DFT results

optB88-vdW//rev-vdW-DF2 run on bond cleavage in N2O* to yield N2* and O* on Rh(111) with an acetylacetonate adlayer of 1.9 ligands nm⁻², 1.57 nm² cell, acac: acetylacetonate (remark: not checked against measurements) finished: reaction energy with each species adsorbed separately = -2.53 eV